substitutional C on an Hf site near the amorphous HfO2/amorphous SiO2 interface (within a-SiO2, 0.1 Å beyond interface 2, first shell of 7 O) was studied in TASK (remark: one site in one model; one charge is only metastable; includes a wider rearrangement of the stack; involves a charge at which the stack's own anions bond to each other; not converged with the cell's size; its depth differs with its charge; the same calculation in HSE06 missed its lab check), where its E_t − E_v (+2/+1), a-HfO2 equals -0.41 eV and its E_t − E_v (+2/0), a-HfO2 equals -0.20 eV. Within DFT-HSE06, interstitial hydrogen near the interface between HfO2 and Si(001) (a-HfO2, 0.6 Å from interface 2 (bottom Si(001) face against HfO2), 1 O neighbours for q = +1, 1 Si neighbours for q = -1) (remark: one site in one model; one charge is only metastable; this method missed its lab check) is found to have an E_t − E_v (0/-1), a-HfO2 of 2.77 eV and a depth of the (0/-1) defect level below the conduction band edge of amorphous HfO2 of 2.79 eV. Within DFT-HSE06, extra O atom at an interstitial site near the amorphous HfO2/amorphous InGa3Zn2O8 interface (d = 3.1 Å from interface 1 into a-HfO2, first shell: 1 Hf / 2 O (charge +2), 4 Hf (charge -2)) (remark: one site in one model; a metastable level; includes a wider rearrangement of the stack; the defect moves or rebonds away from this site; not converged with the cell's size; its depth differs with its charge; this method missed its lab check) is found to have an E_t − E_v (-1/-2), a-HfO2 of 1.43 eV and a depth of the (-1/-2) defect level below the conduction band edge of amorphous HfO2 of 4.12 eV. interstitial O near the interface of amorphous HfO2 on amorphous Al2O3 (1.8 Å into the amorphous HfO2 from interface 1, bonded to 2 Al + 1 O at charge +2, bonded to 4 Al at charge -2) was studied in TASK (remark: one site in one model; the glass itself may hold the carrier; the defect moves or rebonds away from this site; not converged with the cell's size; its depth differs with its charge; the same calculation in HSE06 missed its lab check), where its E_t − E_v (0/-2), a-HfO2 equals 0.81 eV. Within DFT-HSE06, extra N atom at an interstitial site near the amorphous HfO2/amorphous In3GaZn2O8 interface (0.6 Å into the amorphous In3GaZn2O8 from interface 2, bonded to 2 O at charge +3, bonded to 2 Hf + 1 In + 1 O at charge -1) (remark: one site in one model; the glass itself may hold the carrier; includes a wider rearrangement of the stack; not converged with the cell's size; this method missed its lab check) is found to have an E_t − E_v (+2/+1), a-HfO2 of 1.92 eV, a depth of the (+2/+1) defect level below the conduction band edge of amorphous HfO2 of 3.63 eV, an E_t − E_v (+1/0), a-In3GaZn2O8 of 2.06 eV, a depth of the (+1/0) defect level below the conduction band edge of amorphous In3GaZn2O8 of 0.21 eV, an E_t − E_v (+1/0), a-HfO2 of 2.04 eV and a depth of the (+1/0) defect level below the conduction band edge of amorphous HfO2 of 3.51 eV.